First-principles data

Calculations on Cs4FeO4 (P21/c) with r2SCAN+U yield a nearest-neighbour Fe–O distance of 1.79 Å and a nearest-neighbour Cs–O distance of 2.88 Å.
With DFT (r2SCAN), we obtain for KLiZrO3 (Cmcm) a nearest-neighbour Li–O distance of 1.85 Å, a nearest-neighbour Zr–O distance of 2.12 Å and a nearest-neighbour K–O distance of 2.83 Å.
With DFT (r2SCAN), we obtain for Ba8NiAgAu2 (P2/m) a nearest-neighbour Ba–Ni distance of 3.11 Å, a nearest-neighbour Ba–Au distance of 3.27 Å and a nearest-neighbour Ba–Ag distance of 3.35 Å.
With DFT (r2SCAN), we obtain for Y11Ta5O28 (Pm) a nearest-neighbour Ta–O distance of 1.95 Å and a nearest-neighbour Y–O distance of 2.16 Å.
Calculations on HfTa2B4 (Immm) with DFT (r2SCAN) yield a shortest B–B distance of 1.83 Å, a nearest-neighbour Ta–B distance of 2.39 Å and a nearest-neighbour Hf–B distance of 2.47 Å.
Calculations on YAg2Zn9 (R-3m) with DFT (r2SCAN) yield a shortest Zn–Zn distance of 2.49 Å, a nearest-neighbour Ag–Zn distance of 2.87 Å and a nearest-neighbour Y–Zn distance of 2.98 Å.
Calculations on Ti4MnFe3 (P4/mmm) with DFT (r2SCAN) yield a nearest-neighbour Ti–Fe distance of 2.54 Å and a nearest-neighbour Ti–Mn distance of 2.57 Å.
With DFT (r2SCAN), we obtain for Ti4Al2CO (P-3m1) a nearest-neighbour Ti–C distance of 2.08 Å, a nearest-neighbour Ti–O distance of 2.13 Å and a nearest-neighbour Ti–Al distance of 2.78 Å.
With DFT (r2SCAN), we obtain for Ta3WMo (C2/m) a shortest W–W distance of 2.68 Å and a nearest-neighbour Ta–Mo distance of 2.71 Å.
Calculations on C9H13NOS2 (P21/m) with r2SCAN+rVV10 yield a nearest-neighbour C–H distance of 1.09 Å, a nearest-neighbour C–O distance of 1.21 Å, a nearest-neighbour C–N distance of 1.37 Å and a nearest-neighbour C–S distance of 1.65 Å.
With DFT (r2SCAN), we obtain for Yb6Cu23 (Fm-3m) a shortest Cu–Cu distance of 2.46 Å and a nearest-neighbour Yb–Cu distance of 2.87 Å.
Calculations on Rb3La3PuO8 (R-3m) with r2SCAN+U yield a nearest-neighbour Pu–O distance of 2.27 Å, a nearest-neighbour La–O distance of 2.43 Å and a nearest-neighbour Rb–O distance of 3.00 Å.
With r2SCAN+rVV10, we obtain for C18H20N8NiO2 (P-1) a nearest-neighbour O–H distance of 0.97 Å, a nearest-neighbour N–H distance of 1.03 Å, a nearest-neighbour C–H distance of 1.08 Å, a nearest-neighbour C–N distance of 1.16 Å, a shortest C–C distance of 1.38 Å and a nearest-neighbour Ni–C distance of 1.83 Å.
With DFT (r2SCAN), we obtain for TlCoTaS3 (P21/m) a nearest-neighbour Co–S distance of 2.25 Å, a nearest-neighbour Ta–S distance of 2.39 Å and a nearest-neighbour Tl–S distance of 3.10 Å.
Calculations on Rb2TlZnCl5 (I4/mcm) with r2SCAN+rVV10 yield a nearest-neighbour Zn–Cl distance of 2.25 Å, a nearest-neighbour Rb–Cl distance of 3.18 Å and a nearest-neighbour Tl–Cl distance of 3.46 Å.
Calculations on AuGaGe (F-43m) with DFT (r2SCAN) yield a nearest-neighbour Au–Ga distance of 2.67 Å and a nearest-neighbour Au–Ge distance of 2.67 Å.